First-principles data

Co(0001), with a full layer of H in fcc hollows, reaction Mo(CO)6 → Mo(CO)5* + CO*, 0.84 nm² cell, gas at 10 Pa; transition-state theory on r2SCAN+rVV10 (remark: this method missed its lab check on sticking probabilities; another reaction may be faster; the product can fall back, so it assumes a further step that takes 1 s); log10 of the site-normalized net reaction rate in s⁻¹ at 150 °C, with competing channels neglected -11.6; log10 of the site-normalized net reaction rate in s⁻¹ at 250 °C, with competing channels neglected -12.0; log10 of the site-normalized net reaction rate in s⁻¹ at 350 °C, with competing channels neglected -12.3; log10 of the site-normalized net reaction rate in s⁻¹ at 450 °C, with competing channels neglected -12.5
clean TiN(100) surface, reaction [C4H9S]* + AlHMe2 → Me* + [C4H9S]AlHMe (AlHMe2 = hydridodimethylaluminium) at a full inhibitor layer of butanethiol (bound by BuSH → C4H9S* + ½ H2; 5.6 per nm²), in-plane cell area 1.78 nm²; optB88-vdW//r2SCAN+rVV10 (remark: not checked against measurements; other bonds change too; the reference layer relaxed to a lower form; the top may be a constrained point on the way into the layer); transition-state energy relative to the separated reactants 0.81 eV
amorphous WO3 with 4.1 OH per nm² (a model of tungsten's native oxide), MoCl5 adsorbed on a full inhibitor layer of acetic acid (bound by AcOH + OH* → C2H3O2* + H2O; 3.4 per nm²), less one molecule per cell,, 1.46 nm² cell; transition-state theory on optB88-vdW//r2SCAN+rVV10 (remark: not checked against measurements; one patch of a glass that a learned potential made; with estimated vibrations); Arrhenius activation energy Ea,des for desorption of the intact molecule, T = 400 °C 1.09 eV; log10 of the rate coefficient for molecular desorption in s⁻¹ at 250 °C 7.0; log10 of the rate coefficient for molecular desorption in s⁻¹ at 400 °C 9.4; log10 of the rate coefficient for molecular desorption in s⁻¹ at 550 °C 10.9
pristine C54-TiSi2(001), H2O adsorbed on a full inhibitor layer of butanal (bound by butanal → C4H7O* + H*; 3.8 per nm²), in-plane cell area 1.57 nm²; optB88-vdW//r2SCAN+rVV10 (remark: r2SCAN+rVV10 missed its lab check on layers' densities and losses; the slab has a lower form); adsorption energy of the intact molecule, negative when bound -0.53 eV
clean ruthenium (0001) surface, reaction [C6H6N]* + Si(OH)(OtBu)3 → OH* + [C6H6N]Si(OtBu)3* (Si(OH)(OtBu)3 = tris(tert-butoxy)(hydroxy)silane) at a full inhibitor layer of aniline (bound by aniline → C6H6N* + ½ H2; 1.9 per nm²), in-plane cell area 1.57 nm², pressure of the gas 10 Pa; transition-state theory on optB88-vdW//r2SCAN+rVV10 (remark: not checked against measurements; an unconfirmed saddle; with estimated vibrations); log10 of the first-order rate constant for reaction of the adsorbed species, in s⁻¹, at 250 °C 0.9
clean copper (111) surface, (cyclopentadienyl)trimethoxohafnium adsorbed on a full inhibitor layer of aniline (bound by aniline → C6H6N* + ½ H2; 5.4 per nm²), less one molecule per cell,, in-plane cell area 1.48 nm²; transition-state theory on optB88-vdW//r2SCAN+rVV10 (remark: not checked against measurements; with estimated vibrations); log10 of the rate coefficient for molecular desorption in s⁻¹ at 150 °C 10.9; log10 of the rate coefficient for molecular desorption in s⁻¹ at 250 °C 12.3
amorphous Si3N4 with 4.3 F and 4.3 NH per nm², tricarbonyl(2,3-dimethylbutadiene)ruthenium adsorbed, 1.16 nm² cell; transition-state theory on HSE06-D3(BJ)//r2SCAN+rVV10 (remark: not checked against measurements; one patch of a glass that a learned potential made; the slab has a lower form); Arrhenius activation energy Ea,des for desorption of the intact molecule, T = 250 °C 0.79 eV; log10 of the rate coefficient for molecular desorption in s⁻¹ at 150 °C 8.5; log10 of the rate coefficient for molecular desorption in s⁻¹ at 250 °C 10.3; log10 of the rate coefficient for molecular desorption in s⁻¹ at 350 °C 11.5; log10 of the rate coefficient for molecular desorption in s⁻¹ at 450 °C 12.4
SiOCH model surface of methylated a-SiO2 (2.8 Si-CH3/nm², 1.4 OH/nm²), reaction O-H* + Mn(iPr-amd)2 → O-Mn(iPr-amd)* + HiPr-amd (Mn(iPr-amd)2 = bis(N,N'-diisopropylacetamidinato)manganese) at a full inhibitor layer of (dimethylamino)trimethylsilane (bound by SiMe3(NMe2) + H* → SiC3H9* + C2H7N; 0.7 per nm²), in-plane cell area 1.45 nm², pressure of the gas 10 Pa; transition-state theory on optB88-vdW//r2SCAN+rVV10 (remark: not checked against measurements; one patch of a glass that a learned potential made; the slab may have a lower form; with estimated vibrations); −kB d ln k_des/d(1/T) of the gaseous product at 250 °C 1.86 eV; log10 of the desorption rate constant of the gaseous product in s⁻¹ at 250 °C 1.9
Si0.5Ge0.5(100)-(2×1) with the dangling bond of each dimer atom saturated by one Cl, reaction SiCl4 → SiCl3* + Cl* (opening one of the surface's Si-Ge bonds), in-plane cell area 1.22 nm²; rev-vdW-DF2//r2SCAN+rVV10 (remark: r2SCAN+rVV10 missed its lab check on barriers; one random arrangement of the alloy); reaction barrier from the adsorbed state 2.82 eV; transition-state energy relative to the separated reactants 2.56 eV
amorphous Al2O3 with 7.2 OH per nm², carrying the product of O-H* + Ru(acac)2(CO)2 → O-Ru(acac)(CO)2* + Hacac, reaction Ru(acac)(CO)2* + H2 → RuH(CO)2* + Hacac, in-plane cell area 2.22 nm²; optB88-vdW//r2SCAN+rVV10 (remark: not checked against measurements; one patch of a glass that a learned potential made; the slab has a lower form); reaction barrier from the adsorbed state 0.99 eV; transition-state energy relative to the separated reactants 0.37 eV; final-state energy with products adsorbed, relative to reactants at infinite separation -0.43 eV; ΔE, separated reactants → separated products 0.60 eV; reaction energy from the separated reactants to the separated products, with the surface annealed 0.48 eV; product desorption energy 1.03 eV
clean tungsten (110) surface, reaction [C4H9S]* + Ta(NMe2)5 → NMe2* + [C4H9S]Ta(NMe2)4 (Ta(NMe2)5 = pentakis(dimethylamido)tantalum) at a full inhibitor layer of butanethiol (bound by BuSH → C4H9S* + ½ H2; 6.1 per nm²), in-plane cell area 1.48 nm²; optB88-vdW//r2SCAN+rVV10 (remark: not checked against measurements; a surface atom is drawn up, over an unknown barrier; an inhibitor lifts off the surface, over an unknown barrier; from a constrained structure, not a true saddle); transition-state energy relative to the separated reactants 9.39 eV; reaction barrier from the adsorbed state 10.13 eV
amorphous Ta2O5 with 4.7 OH per nm², MoO2Cl2 adsorbed on a full inhibitor layer of acetylacetone (enol) (bound by Hacac + OH* → C5H7O2* + H2O; 3.1 per nm²), less one molecule per cell,, 1.27 nm² cell; optB88-vdW//r2SCAN+rVV10 (remark: not checked against measurements; one patch of a glass that a learned potential made; the slab has a lower form); adsorption energy of the intact molecule, negative when bound -1.56 eV
bare Rh(111), tetrakis(dimethylamido)hafnium adsorbed on a full inhibitor layer of aniline (bound by aniline → C6H6N* + ½ H2; 3.0 per nm²), 0.99 nm² cell; r2SCAN+rVV10 (remark: r2SCAN+rVV10's magnetism here may be an artefact); closest H···H contact between the adsorbed molecule and the inhibitor layer 1.98 angstrom; Hf height of the precursor above the pristine layer's top heavy atom 0.8 angstrom; Bader net charge of the adsorbate 0.00 e
amorphous HfO2 with 6.7 OH per nm², reaction HfCl4 → HfCl3* + Cl* at a full inhibitor layer of benzoic acid (bound by PhCOOH + OH* → C7H5O2* + H2O; 5.0 per nm²), 1.19 nm² cell; optB88-vdW//r2SCAN+rVV10 (remark: not checked against measurements; a higher saddle may lie on the way; one patch of a glass that a learned potential made); transition-state energy relative to the separated reactants 2.30 eV; reaction barrier from the adsorbed state 2.86 eV; inhibitor-induced shift in transition-state energy (inhibited minus uninhibited surface, each at its best site) 4.30 eV
clean molybdenum (110) surface, reaction [C4H9O3P]H* + MoF6 → [C4H9O3P]MoF5* + HF at a full inhibitor layer of butylphosphonic acid (bound by BuPO3H2 → PC4H10O3* + ½ H2; 5.9 per nm²), less one molecule per cell,, in-plane cell area 1.54 nm²; rev-vdW-DF2//r2SCAN+rVV10 (remark: not checked against measurements; from a constrained structure, not a true saddle; the reference layer relaxed to a lower form; the top may be a constrained point on the way into the layer); transition-state energy relative to the separated reactants -0.10 eV
wurtzite CoO(0001) with 5.7 bridging OH per nm² (a model of cobalt's native oxide), reaction O-H* + HfCp(NMe2)3 → O-Hf(C5H5)(NMe2)2* + HNMe2 (HfCp(NMe2)3 = (cyclopentadienyl)tris(dimethylamido)hafnium), 1.40 nm² cell; r2SCAN+rVV10 (remark: not checked against measurements); final-state energy with products adsorbed, relative to reactants at infinite separation -3.20 eV; ΔE, separated reactants → separated products -2.64 eV; product desorption energy 0.56 eV
NiSi(010) (bare, space group Pnma, shortest axis b), reaction [C4H9S]* + MoO2Cl2 → Cl* + [C4H9S]MoO2Cl at a full inhibitor layer of butanethiol (bound by BuSH → C4H9S* + H*; 4.4 per nm²), less one molecule per cell,, in-plane cell area 1.13 nm², pressure of the gas 10 Pa; transition-state theory on optB88-vdW//r2SCAN+rVV10 (remark: not checked against measurements; other bonds change too; the reference layer relaxed to a lower form; the slab has a lower form; with estimated vibrations); log10 of the site-normalized net reaction rate in s⁻¹ at 250 °C, with competing channels neglected 2.1; log10 of the site-normalized net reaction rate in s⁻¹ at 400 °C, with competing channels neglected 2.4; log10 of the site-normalized net reaction rate in s⁻¹ at 550 °C, with competing channels neglected 2.0
Si(100)-(2×1), with one H on each dimer atom, carrying the product of Si-H* + MoCp2H2 → Si-MoH2(C5H5)* + CpH, reaction MoH2(C5H5)* + H2 → MoH3* + CpH, 1.18 nm² cell, gas at 10 Pa; transition-state theory on rev-vdW-DF2//r2SCAN+rVV10 (remark: not checked against measurements; a barrierless path may exist; a higher saddle may lie on the way; the precursor's own reaction is doubtful; the product can fall back, so it assumes a further step that takes 1 s; the saddle covers only part of the step); log10 of the site-normalized net reaction rate in s⁻¹ at 150 °C, with competing channels neglected -14.9; log10 of the site-normalized net reaction rate in s⁻¹ at 250 °C, with competing channels neglected -13.9; log10 of the site-normalized net reaction rate in s⁻¹ at 350 °C, with competing channels neglected -13.4; log10 of the site-normalized net reaction rate in s⁻¹ at 450 °C, with competing channels neglected -12.9
bare Cu(111) versus methylated amorphous SiO2 (SiOCH model) with 2.8 Si-CH3 per nm² and 1.4 OH per nm², initial uptake of (tert-butylimido)tris(dimethylamido)tantalum with no inhibitor, P_prec = 10 Pa; transition-state theory on rev-vdW-DF2//r2SCAN+rVV10 (no better than guessing on published processes) (remark: this method missed its lab check on sticking probabilities; first steps on ideal surfaces, not a film's selectivity; one patch of a glass that a learned potential made; the slab may have a lower form; this approach missed its lab check on selectivity; uptake on Cu(111) may be too high; uptake on SiOCH may be too high); log10 of the ratio of the uptake rate on Cu(111) to that on SiOCH at 350 °C -4.5
amorphous MoO3 with 4.1 OH per nm² (a model of molybdenum's native oxide), carrying the product of O-H* + Ru(EtCp)2 → O-Ru(EtCp)* + EtCpH, H2 adsorbed, in-plane cell area 1.46 nm², pressure of the gas 10 Pa; transition-state theory on HSE06-D3(BJ)//r2SCAN+rVV10 (remark: not checked against measurements; one patch of a glass that a learned potential made; the reference surface relaxed to a lower form); log₁₀ of the equilibrium fractional surface coverage of the undissociated molecule at 250 °C, reactions excluded -7.1
hydroxylated (0001) surface of wurtzite ZnO with 5.6 bridging OH groups per nm², reaction Ru(tmm)(CO)3 → Ru(tmm)(CO)2* + CO (Ru(tmm)(CO)3 = tricarbonyl(trimethylenemethane)ruthenium) at a full inhibitor layer of (dimethylamino)trimethylsilane (bound by SiMe3(NMe2) + H* → SiC3H9* + C2H7N; 2.8 per nm²), in-plane cell area 1.44 nm², pressure of the gas 10 Pa; transition-state theory on HSE06-D3(BJ)//r2SCAN+rVV10 (remark: not checked against measurements; a structure isn't fully relaxed; from a constrained structure, not a true saddle; the polar slab has an unscreened field; with estimated vibrations); log10 of the first-order rate constant for reaction of the adsorbed species, in s⁻¹, at 250 °C -19.6
clean TiC(100) surface, reaction RuO4 → RuO3* + O*, in-plane cell area 1.21 nm²; r2SCAN+rVV10 (remark: not checked against measurements); final-state energy with products adsorbed, relative to reactants at infinite separation -5.13 eV
bare cubic TaN(100), distorted, reaction Ta(NMe2)5 → Ta(NMe2)4* + NMe2* (Ta(NMe2)5 = pentakis(dimethylamido)tantalum) at a full inhibitor layer of bis(dimethylamino)dimethylsilane (bound by SiMe2(NMe2)2 → SiC4H12N* + C2H6N*; 1.3 per nm²), less one molecule per cell,, 1.54 nm² cell, gas at 10 Pa; transition-state theory on optB88-vdW//r2SCAN+rVV10 (remark: not checked against measurements; from a constrained structure, not a true saddle; its electronic state is in doubt; the ideal slab's distortion is peculiar to this cell; the product can fall back, so it assumes a further step that takes 1 s; with estimated vibrations); log10 of the site-normalized net reaction rate in s⁻¹ at 150 °C, with competing channels neglected 0.5; log10 of the site-normalized net reaction rate in s⁻¹ at 250 °C, with competing channels neglected -0.5; log10 of the site-normalized net reaction rate in s⁻¹ at 350 °C, with competing channels neglected -3.2
hydroxylated hexagonal La2O3(0001), with 10.0 OH per nm², tetrakis(dimethylamido)hafnium adsorbed on a full inhibitor layer of aniline (bound by aniline + OH* → C6H6N* + H2O; 3.3 per nm²), less one molecule per cell,, 1.20 nm² cell; transition-state theory on r2SCAN+rVV10 (remark: not checked against measurements; the slab has a lower form; the surface has many forms, and lower ones may exist; with estimated vibrations); Arrhenius activation energy Ea,des for desorption of the intact molecule, T = 250 °C 0.81 eV; log10 of the pre-exponential for desorption of the adsorbed molecule without reaction, in s⁻¹, at 250 °C 19.1; log10 of the rate coefficient for molecular desorption in s⁻¹ at 150 °C 9.4; log10 of the rate coefficient for molecular desorption in s⁻¹ at 250 °C 11.3; log10 of the rate coefficient for molecular desorption in s⁻¹ at 350 °C 12.5
Si(100)-(2×1), with one H on each dimer atom versus amorphous SiO2 with 4.1 OH per nm², initial uptake of tricarbonyl(trimethylenemethane)ruthenium with no inhibitor, precursor at 10 Pa; transition-state theory on optB88-vdW//r2SCAN+rVV10 (no better than guessing on published processes) (remark: r2SCAN+rVV10 missed its lab check on sticking probabilities; first steps on ideal surfaces, not a film's selectivity; one patch of a glass that a learned potential made; the limits are for a further step that takes 1 s or no time; the reference surface relaxed to a lower form; the slab has a lower form; this approach missed its lab check on selectivity; uptake on H-terminated Si is rough); lower bound on log10 of the ratio of the uptake rate on H-terminated Si to that on SiO2 at 350 °C -7.3; upper bound on log₁₀[r_uptake(H-terminated Si)/r_uptake(SiO2)] at T = 350 °C -3.4
hydroxylated monoclinic ZrO2(-111) with 4.5 bridging OH nm⁻², reaction O-H* + MoO2(acac)2 → O-MoO2(acac)* + Hacac (MoO2(acac)2 = bis(acetylacetonato)dioxomolybdenum), in-plane cell area 1.33 nm²; HSE06-D3(BJ)//r2SCAN+rVV10 (remark: not checked against measurements); final-state energy with products adsorbed, relative to reactants at infinite separation -3.07 eV; ΔE, separated reactants → separated products -2.20 eV; product desorption energy 0.87 eV